First-principles data

Mn2Ni9Sb (space group P4/mmm), Sn substituting for Sb, 1 in 4 by r2SCAN meta-GGA (remark: doubtful) -> substitution energy -0.1 eV
Ge2Si5 (space group C2/m), (001) surface, 17.6 Å film, hydrogen-capped by DFT (PBEsol) -> electron affinity 3.8 eV
cubic Zr6CoCl15 (space group #229), neutral interstitial copper (Cu_{i}), supercell of 44 atoms by TASK -> net spin moment of the cell 1.02 μB, largest spin moment on one atom 0.463 μB
ScIn3S6 (space group P21/m) by DFT (PBEsol) -> lattice constant a 10.57 Å, lattice constant b 3.768 Å, lattice constant c 10.98 Å
trigonal RbSe (space group #157) by PBEsol+D3(BJ) -> calculated widest gap near the Fermi level 0.874 eV, calculated gap between filled and empty levels 0.874 eV
monoclinic Ba3Mg2As4 (space group #12), strontium incorporated on the barium sublattice (Sr_{Ba}) (6-fold site), 1 in every 12 substituted by GAM -> substitution energy 0.1 eV
cubic PtCu3 (111) surface (space group #221), 4.2 Å slab by DFT-LDA -> calculated band gap 0.0 eV; vs observed: bulk PtCu3 (ordered L1_2, Pm-3m): band gap = 0 eV (metallic, no gap)
monoclinic In3GaP2Sb2 (space group #6), neutral antimony monovacancy (V_{Sb}) (next to 1 Ga and 3 In), 32-atom cell, chemical potentials of the pure elements by HSE06 hybrid DFT (remark: doubtful: it includes the strain energy of another functional's geometry) -> formation energy 1.3 eV
AgZn2AlSe4 (space group I-42m), (100) surface, 8.6 Å film by vdW-DF-cx -> ionization energy 5.5 eV
V7Mo2 (space group C2/m), (001) surface, 8.5 Å film by DFT (PBEsol) -> density of states within about 0.2 eV of the Fermi level 1.412 states/eV per atom
trigonal PtAg2 (10-11) surface (space group #164), 6.9 Å slab by HSE06 hybrid DFT -> work function 4.5 eV
rhombohedral Cd2Zn3S3Se2 (space group #160) by DFT (PBEsol) -> calculated band gap 0.6 eV
tetragonal BaPdCuSb2 (100) surface (space group #129), 7.0 Å slab by DFT (PBEsol) -> surface energy 0.8 J/m2
tetragonal TaIrZn2 (space group #119) by DFT (PBEsol) -> formation energy -0.3 eV/atom
tetragonal YScIn2N4 (100) surface (space group #119), 7.1 Å slab by HSE06 hybrid DFT -> ionization energy 4.3 eV
monoclinic Nb2Mo2S7Se (space group #6) by optB86b-vdW -> density of states within about 0.4 eV of the Fermi level 0.535 states/eV per atom
AgAlS2 (space group Pna21), (010) surface, 7.9 Å film by DFT-LDA -> ionization energy 6.3 eV
monoclinic GaAlPSb (space group #8) by DFT (PBEsol) (remark: without LO-TO splitting) -> highest zone-center phonon frequency 394 cm-1
monoclinic Cd2Si2AsP3 (space group #5) by DFT (PBEsol) -> hole mass (harmonic mean over directions) 0.224 m_e, shear modulus (Hill average) 38.19 GPa, Young's modulus (Hill average) 98.58 GPa, highest zone-centre vibration of the computed cell 472.9 cm⁻¹, energy of mixing from CdSiP2 and CdSiAs2 in the I-42d structure 3.175 meV/atom, Poisson's ratio (Hill average) 0.291
trigonal Co2Ga3 (space group #164), neutral cobalt interstitial (Co_{i}), Ga-rich limit, 30-atom supercell by r²SCAN+SOC (remark: doubtful: it includes the strain energy of another functional's geometry) -> formation energy 0.0 eV
monoclinic Ba9Ge4O (space group #12), neutral germanium interstitial (Ge_{i}), 28-atom cell, chemical potentials of the pure elements by DFT (PBEsol) (remark: doubtful: it relaxed to a cell whose proportions differ from the given one's by over 8%) -> formation energy -0.1 eV
tetragonal Y2MnCuC (space group #123) by PBEsol+DMFT (remark: not the ground state) -> largest lasting moment of a d shell in the paramagnet 2.409 μB, largest instantaneous moment of a d shell 2.876 μB
tetragonal VCo8 (110) surface (space group #139), 20.9 Å slab by r2SCAN meta-GGA (remark: doubtful) -> surface energy 2.5 J/m2
monoclinic Pd5Sn (space group #12) by r2SCAN meta-GGA -> formation energy -0.4 eV/atom